Computed values

According to DFT (PBE), copper(I) tetrafluoroborate (Cmcm) has an E_form of -2.18 eV atom⁻¹. At the PET-OMat-S (machine-learned potential) level, LiInCo4Se8 (F-43m) shows an E_form of -0.42 eV atom⁻¹.